First-principles data

When rhombohedral AgZn7Ni8O16 (No. 166) is calculated with r2SCAN+U (remark: the magnetic order is undecided), the net magnetic moment is 0.09 μB per atom.
We ran r²SCAN on Sr3Ga2O6 (R-3c) and found that its calculated band gap is 3.55 eV.
When interstitial Ni in Ag2HgSiSe3S (Cm) is calculated with r2SCAN+rVV10, against HSE06's band edges, the defect's donor level, below the conduction-band bottom is 0.91 eV and the defect's deepest level, from the nearer band edge is 0.31 eV.
We ran r2SCAN+rVV10 on Th2AlC2 (I4/mmm) and found that its volume is 18.5 Å³ per atom.
When the (0001) hexagonal Zr3SnN2 surface (No. 194) is calculated with r²SCAN, the surface energy is 1.94 J/m².
We ran r2SCAN+rVV10 on orthorhombic ordered Mg0.5Zn0.5S (No. 33) and found that its shear modulus is 25 GPa and its Young's modulus is 68 GPa.
When tetragonal TlCu23Ta8Se32 (No. 111) is calculated with r2SCANh, the net magnetic moment is 0.00 μB per atom.
When cubic copper vanadium selenide (No. 215) is calculated with PBEsol, the formation energy is -0.46 eV per atom.
We ran r²SCAN on hexagonal CuAuAl2O4 (No. 187) and found that its formation energy is -2.18 eV per atom.
We ran HSE06+D3 on rhombohedral SrPb3S4 (No. 166) and found that its calculated band gap is 1.33 eV.
When hexagonal BaAgP (No. 194) is calculated with r²SCAN, the formation energy is -0.89 eV per atom.
We ran r²SCAN on orthorhombic Na2Ag5Zn5 (No. 47) and found that its net magnetic moment is 0.00 μB per atom.
When rhombohedral ScGeTe3 (No. 148) is calculated with r2SCAN+rVV10, the volume is 31.1 Å³ per atom.
When triclinic As16S17 (No. 1) is calculated with r2SCAN+rVV10, the density is 3.38 g/cm³, the energy above competing phases is 27 meV/atom and the cohesive energy is 3.21 eV/atom.
We ran BEEF-vdW on interstitial F in Sc2CuGa8 (P4/mmm) and found that its binding energy of one added F atom is 2.47 eV, its volume that one added F atom takes up is 3.4 Å³ and its change of the cell's net moment with one F atom added is 0.00 μB.
We ran r²SCAN on orthorhombic ErPdGa (No. 62) (remark: 4f levels left out) and found that its calculated band gap is 0.00 eV.
When Heusler Fe2MnSi is calculated with the study of a magnetic slab (r2SCAN), the rise of the most magnetic element's moment at the face is 0.65 μB.
When tetragonal Ta4Fe4Si7 (No. 139) is calculated with r²SCAN, the shear modulus is 132 GPa and the Young's modulus is 326 GPa.
When monoclinic Cu2ZnSiTeS3 (No. 8) is calculated with r²SCAN, the volume is 19.8 Å³ per atom.
When monoclinic Ca3MnFe12Ti16O48 (No. 8) is calculated with r2SCAN+U, the largest atomic moment is 4.26 μB, the magnetisation is 0.60 T and the lead of parallel spins over the best other order is -3 meV per magnetic atom.
We ran r2SCAN+rVV10 on orthorhombic CsIn2Br3 (No. 63) and found that its density is 4.64 g/cm³, its energy above competing phases is 75 meV/atom and its cohesive energy is 2.87 eV/atom.
When the (20-1) surface of Hf2NiGa3 (Cm) is calculated with r²SCAN (remark: on the first side of (20−1), C next to Ga, Hf and Ni, O to Ga and Hf), the energy of CO's fragments side by side in r2SCAN is -3.53 eV.
When TbCoSi (Pnma) is calculated with r²SCAN, the volume is 16.7 Å³ per atom.
When the (0001) hexagonal WRu3 surface (No. 187) is calculated with r2SCAN+rVV10, the surface energy is 2.85 J/m².